Computed values

rev-vdW-DF2 gives ScSF (Pmmn) (remark: doubtful) a hole effective mass (harmonic mean over directions) of 0.592 m_0.